Crystal, Theory, Longest F–C bond in the adsorbed species [Å], Adsorbate C–H bond length [Å]
CHF3 on Rh(111), rev-vdW-DF2, 1.35, 1.10